Simulation summary

Crystal & System & Theory & Remark & Result \\
\hline
a-In–Ga–Zn–O with cation ratio In:Ga:Zn = 2:3:1 & O atom (bonded to 2 In and 1 Ga; 3.45 Å from the defect) at interstitial H (charge -1; as a hydroxyl; nearest metals Ga at 2.5 Å, In at 2.7 Å, In at 2.8 Å, In at 3.0 Å and Ga at 3.0 Å) & r2SCAN meta-GGA & such values missed their lab check; a learned potential made the glass; it may ionize in a larger cell; metals trap two of the electrons, and in HSE06 such forms are almost never as stable as charge +1 & quadrupole coupling C_Q of ¹⁷O 5.46 MHz; field-gradient asymmetry η 0.19 \\
a-In–Ga–Zn–O with cation ratio In:Ga:Zn = 1:2:1 & O atom (bonded to 2 Ga and 1 Zn; 3.80 Å from the defect) at an O vacancy (charge +2; the missing O was bonded to 2 Ga and 1 Zn; nearest metals Ga at 1.9 Å, Zn at 2.3 Å, Ga at 2.6 Å, Zn at 3.2 Å and Zn at 3.2 Å) & LAK on r2SCAN geometries & such values missed their lab check; a learned potential made the glass & quadrupole coupling C_Q of ¹⁷O 4.31 MHz \\
a-In–Ga–Zn–O with cation ratio In:Ga:Zn = 4:2:3 & O atom (bonded to 2 In and 1 Ga; 2.58 Å from the defect) at an O vacancy with one H 2.2 Å away (charge -1; as H on metal; the missing O was bonded to 1 In, 1 Ga and 2 Zn; the metals nearest to the vacant site are Zn at 1.4 Å, Ga at 1.5 Å, Zn at 2.0 Å, In at 2.4 Å and Zn at 3.4 Å) & LAK on r2SCAN geometries & such values missed their lab check; a learned potential made the glass; it may ionize in a larger cell; metals trap two of the electrons, and in HSE06 such forms are almost never as stable as charge +1 & quadrupole coupling C_Q of ¹⁷O 3.91 MHz \\
a-InGaZnO$_4$ model prepared by cooling at 3 K/ps & O atom (bonded to 2 In and 1 Ga; to 2 In, 1 Ga and 1 Zn without the defect; 2.74 Å from the defect) at an O vacancy holding one H (charge +1; as H on metal; the missing O was bonded to 2 In and 2 Zn; nearest metals Zn at 1.9 Å, In at 2.0 Å, Zn at 2.3 Å, In at 2.4 Å and Ga at 3.4 Å) & HSE06 on r2SCAN geometries & such values missed their lab check; a learned potential made the glass & quadrupole coupling C_Q of ¹⁷O -4.18 MHz \\
amorphous Ga-Zn-O with Ga:Zn = 1:1 & O atom (bonded to 3 Ga and 1 Zn; to 2 Ga and 1 Zn without the defect; 2.92 Å from the defect) at an O vacancy (charge +2; the missing O was bonded to 2 Ga and 1 Zn; nearest metals Zn at 2.0 Å, Ga at 2.2 Å, Ga at 2.9 Å, Zn at 3.3 Å and Ga at 3.5 Å) & LAK on r2SCAN geometries & such values missed their lab check; a learned potential made the glass & quadrupole coupling C_Q of ¹⁷O 2.38 MHz \\
amorphous Ga-Zn-O with Ga:Zn = 5:1 & O atom (bonded to 3 Ga and 1 Zn; to 2 Ga and 1 Zn without the defect; 2.89 Å from the defect) at interstitial H (charge -1; as a hydroxyl; nearest metals Zn at 2.2 Å, Ga at 2.6 Å, Ga at 2.7 Å, Ga at 2.8 Å and Ga at 2.9 Å) & r2SCAN meta-GGA & such values missed their lab check; a learned potential made the glass; metals trap two of the electrons; includes a lasting rearrangement of the glass & quadrupole coupling C_Q of ¹⁷O -2.88 MHz; field-gradient asymmetry η 0.84 \\
amorphous In-Zn-O with In:Zn = 1:5 & O atom (bonded to 2 In and 2 Zn; 3.27 Å from the defect) at an O vacancy holding one H (charge -1; as H on metal; the missing O was bonded to 4 Zn; nearest metals Zn at 1.7 Å, Zn at 1.8 Å, Zn at 1.9 Å, Zn at 2.1 Å and Zn at 3.2 Å) & r2SCAN meta-GGA & such values missed their lab check; a learned potential made the glass; it may ionize in a larger cell; metals trap two of the electrons, and in HSE06 such forms are almost never as stable as charge +1; the sign means little, as η is near 1 & quadrupole coupling C_Q of ¹⁷O 2.44 MHz; field-gradient asymmetry η 1 \\
a-In–Ga–Zn–O with cation ratio In:Ga:Zn = 2:1:3 & O atom (bonded to 4 Zn; 3.04 Å from the defect) at interstitial H (charge -1; as H on metal; nearest metals Zn at 1.7 Å, Ga at 1.8 Å, In at 2.6 Å, Ga at 3.0 Å and Zn at 3.0 Å) & r2SCAN meta-GGA & such values missed their lab check; a learned potential made the glass; usually not the lowest form at this charge & quadrupole coupling C_Q of ¹⁷O -1.76 MHz; field-gradient asymmetry η 0.77 \\
amorphous Ga-Zn oxide (Ga:Zn = 1:5) & O atom (bonded to 1 Ga and 3 Zn; 3.12 Å from the defect) at an O vacancy holding one H (charge +1; as H on metal; the missing O was bonded to 1 Ga and 3 Zn; nearest metals Zn at 1.7 Å, Zn at 2.1 Å, Zn at 2.2 Å, Ga at 3.0 Å and Zn at 3.4 Å) & HSE06 on r2SCAN geometries & such values missed their lab check; a learned potential made the glass; the sign means little, as η is near 1 & quadrupole coupling C_Q of ¹⁷O -0.88 MHz \\
a-In–Ga–Zn–O with cation ratio In:Ga:Zn = 1:1:2 & O atom (bonded to 3 In and 1 Zn; 3.16 Å from the defect) at an O vacancy (charge +2; the missing O was bonded to 2 In, 1 Ga and 1 Zn; nearest metals In at 2.3 Å, Zn at 2.5 Å, Ga at 2.8 Å, In at 2.8 Å and Ga at 3.0 Å) & r2SCAN meta-GGA & such values missed their lab check; a learned potential made the glass & quadrupole coupling C_Q of ¹⁷O -2.92 MHz; field-gradient asymmetry η 0.74 \\
amorphous In-Ga-Zn oxide (In:Ga:Zn = 5:1:3) & O atom (bonded to 2 In and 1 Zn; 2.90 Å from the defect) at an O vacancy holding one H (charge -1; as H on metal; the missing O was bonded to 4 In; nearest metals In at 1.7 Å, In at 1.8 Å, In at 2.2 Å, In at 2.4 Å and Zn at 3.2 Å) & LAK on r2SCAN geometries & such values missed their lab check; a learned potential made the glass; it may ionize in a larger cell; metals trap two of the electrons, and in HSE06 such forms are almost never as stable as charge +1; the sign means little, as η is near 1 & quadrupole coupling C_Q of ¹⁷O 4.27 MHz \\
amorphous Ga-Zn-O with Ga:Zn = 2:1 & O atom (bonded to 2 Ga and 1 Zn at 1.80 to 1.95 Å), defect-free, melt-quenched sample 4 & LAK on r2SCAN geometries & such values missed their lab check; a learned potential made the glass & quadrupole coupling C_Q of ¹⁷O 5.32 MHz \\